Calculated properties

With EAM (force field), we obtain for AgAl3Cu (space group P3m1) (remark: without LO-TO splitting) a top zone-centre optical mode of 288 1/cm.

Calculations on Zn2PI (space group R3m) with PBE+D3(BJ) (remark: without LO-TO splitting) yield a top zone-centre optical mode of 351 1/cm.

Calculations on Pb4S2SeTe (space group C2/m) with PET-OMat-S (machine-learned potential) (remark: without LO-TO splitting) yield a top zone-centre optical mode of 175 1/cm.

Calculations on O4TiV (space group I-4m2) with PET-OMat-S (machine-learned potential) (remark: without LO-TO splitting) yield a top zone-centre optical mode of 597 1/cm.

Calculations on BrCl3Li4 (space group C2/m) with DFT-PBEsol (remark: without LO-TO splitting) yield a top zone-centre optical mode of 394 1/cm.

Calculations on Cd5S2SeTe2 (space group R3m) with SevenNet-l3i5 (machine-learned potential) (remark: without LO-TO splitting) yield a top zone-centre optical mode of 253 1/cm.

With DFT-PBEsol, we obtain for Ca2Y2CAs2 (space group P-6m2) (remark: without LO-TO splitting) a top zone-centre optical mode of 414 1/cm.

With PET-OMAD-S (machine-learned potential), we obtain for Cd4S3Se2Zn (space group Imm2) (remark: without LO-TO splitting) a top zone-centre optical mode of 305 1/cm.

Calculations on a free-standing 2D crystal of carbon (space group R-3m) (4 monolayers) with rev-vdW-DF2 (remark: without LO-TO splitting) yield a top zone-centre optical mode of 1574 1/cm.

With PET-OMAD-S (machine-learned potential), we obtain for AuIn2Sn2 (space group Fmm2) (remark: doubtful; without LO-TO splitting) a top zone-centre optical mode of 116 1/cm.

With PET-OMat-S (machine-learned potential), we obtain for Al2As4In3Sb (space group Cm) (remark: without LO-TO splitting) a top zone-centre optical mode of 329 1/cm.

Calculations on GeSi3C3Sn (space group Cm) with DFT-PBEsol (remark: without LO-TO splitting) yield a top zone-centre optical mode of 723 1/cm.

With MACE-MPA-0 (machine-learned potential), we obtain for Sb4Se3Te3 (space group C2/m) (remark: without LO-TO splitting) a top zone-centre optical mode of 187 1/cm.

Calculations on Ba2LaO6Sb (space group C2/m) with MACE-MPA-0 (machine-learned potential) (remark: without LO-TO splitting) yield a top zone-centre optical mode of 682 1/cm.

Calculations on ScCu3In2O6 (space group C2/m) with DFT-PBEsol (remark: without LO-TO splitting) yield a top zone-centre optical mode of 665 1/cm.

With MEAM (force field), we obtain for Fe4Ni (space group C2/m) (remark: without LO-TO splitting) a top zone-centre optical mode of 277 1/cm.

With PET-MAD-S 1.6 (machine-learned potential), we obtain for CNNbTi (space group C2/m) (remark: without LO-TO splitting) a top zone-centre optical mode of 660 1/cm.

With PET-OMAD-S (machine-learned potential), we obtain for Ge3C (space group P3m1) (remark: without LO-TO splitting) a top zone-centre optical mode of 657 1/cm.

Calculations on AsIn2P (space group I-42d) with PET-OMAD-S (machine-learned potential) (remark: without LO-TO splitting) yield a top zone-centre optical mode of 318 1/cm.

With DFT-PBEsol, we obtain for TaNbCS (space group Imm2) (remark: without LO-TO splitting) a top zone-centre optical mode of 569 1/cm.

With EAM (force field), we obtain for Fe3Ni4 (space group C2/m) (remark: without LO-TO splitting) a top zone-centre optical mode of 416 1/cm.

With rev-vdW-DF2, we obtain for GaInS2 (space group R3m) (remark: without LO-TO splitting) a top zone-centre optical mode of 318 1/cm.

With DFT-PBEsol, we obtain for Cd4MgSe5 (space group I-4m2) (remark: without LO-TO splitting) a top zone-centre optical mode of 295 1/cm.

Calculations on InGa3As2Sb2 (space group P3m1) with PET-MAD-S 1.6 (machine-learned potential) (remark: without LO-TO splitting) yield a top zone-centre optical mode of 252 1/cm.

Calculations on CoNa2O4Sn (space group C2/m) with DFT-PBE (remark: without LO-TO splitting) yield a top zone-centre optical mode of 528 1/cm.

With SevenNet-l3i5+D3(BJ) (machine-learned potential), we obtain for CdGeCl6 (space group R3) (remark: without LO-TO splitting) a top zone-centre optical mode of 303 1/cm.

With rev-vdW-DF2, we obtain for HfTaTe4 (space group P2/m) (remark: without LO-TO splitting) a top zone-centre optical mode of 191 1/cm.

Calculations on NRuW (space group P4/nmm) with DFT-PBEsol (remark: without LO-TO splitting) yield a top zone-centre optical mode of 641 1/cm.

With DFT-PBEsol, we obtain for AlVC2 (space group P63mc) (remark: without LO-TO splitting) a top zone-centre optical mode of 846 1/cm.

Calculations on CuIn4Li (space group I422) with DFT-PBE (remark: without LO-TO splitting) yield a top zone-centre optical mode of 355 1/cm.

With DFT-PBE, we obtain for HfPtBi (space group I4mm) (remark: without LO-TO splitting) a top zone-centre optical mode of 144 1/cm.

Calculations on Bi4PO4Cl (space group C2/m) with DFT-PBE (remark: without LO-TO splitting) yield a top zone-centre optical mode of 465 1/cm.